First-principles data

When a surface Ru atom (bonded to 9 Ru, and to Cl of the adsorbate; 1.2 Å below the adsorbate-free surface's top heavy atom) beside intact adsorbed AlMe2Cl on (0001) face of ruthenium with 25% of its hcp hollows filled by oxygen in a 2×2 superstructure (θ = 0.99 nm⁻²) is calculated with r²SCAN+rVV10, the smallest bond length d(Ru–Ru) is 2.58 Å, the largest bonded Ru–Ru distance is 2.73 Å and the substrate–adsorbate bond distance d(Ru–Cl) is 2.45 Å.